Computed values

rhombohedral Sc2CdO4 (space group R3m, no. 160) by DFT (PBEsol) → stiffness matrix element C33 238.3 GPa, stiffness matrix element C44 21.35 GPa, isotropic Poisson ratio (VRH) 0.394, polycrystalline longitudinal sound velocity 6.416 km/s, isotropic aggregate VS 2.688 km/s, θD from elastic constants 383.9 K